Computed values

formula & space group & theory & calculated E_gap [eV] \\
\hline
Tl3VO4 (thallium(I) orthovanadate) & Imm2, #44 & HSE06 & 3.16 \\